Compound & Symmetry & Case & Method & Remark & Seebeck coefficient S at T = 600 K and doping concentration 1e+18 cm⁻³ [uV/K] & Seebeck coefficient S at T = 600 K and doping concentration 1e+19 cm⁻³ [uV/K] & Seebeck coefficient S at T = 600 K and doping concentration 1e+20 cm⁻³ [uV/K] & Seebeck coefficient S at T = 600 K and doping concentration 1e+21 cm⁻³ [uV/K] \\
\hline
ilmenite-type zinc metatitanate & R$\bar{3}$ & electrons in the conduction band & r2SCAN + spin-orbit coupling & - & -852 & -653 & -455 & -255 \\
β-gallium selenide & - & electrons in the conduction band & r2SCAN + spin-orbit coupling & - & -620 & -423 & -240 & -92 \\
trigonal thallium tungstate & P$\bar{3}$m1 & hole carriers & HSE06 + spin-orbit coupling & - & 743 & 545 & 346 & 144 \\
Zr2FePdSb2 & I-42d & electrons & r2SCAN + spin-orbit coupling & The undoped crystal's own electrons and holes change the coefficient by 10 μV/K or more up to 10¹⁸ per cm³ at 600 K and up to 10¹⁹ at 900 K, and the second set's often at heavier doping and lower temperature too. Those values hang on the gap, and on giving electrons and holes the same relaxation time. HSE06 gives these bands a gap of 1.12 eV & -644 & -457 & -265 & -113 \\